Computed values

one nitrogen atom on suspended monolayer 1H-WS2 with a single top-side sulfur vacancy was studied in transition-state theory on rev-vdW-DF2 on r2SCAN+rVV10 geometries (remark: not checked against measurements; a lower path may be missing; the atom probably desorbs more easily than it passes; rough, by a factor of ten or more; no tunnelling), where its log10 k in s⁻¹ for penetration from the landing site, arrival from above, 25 °C equals -111.1 and its log10 k in s⁻¹ for penetration from the landing site, arrival from above, 400 °C equals -41.8.
one P atom on free-standing monolayer 1H-WS2 with a double S vacancy spanning both faces at minimum separation was studied in transition-state theory on HSE06-D3(BJ) on r2SCAN+rVV10 geometries (remark: not checked against measurements; bonds of the sheet break open; only between two bound sites, not for getting free; leaving the opening costs more; rough, by a factor of ten or more; no tunnelling), where its log10 of the jump frequency in s⁻¹ from the landing site over the through-membrane barrier at 25 °C equals -27.2 and its log10 of the jump frequency in s⁻¹ from the landing site over the through-membrane barrier at 400 °C equals -4.9.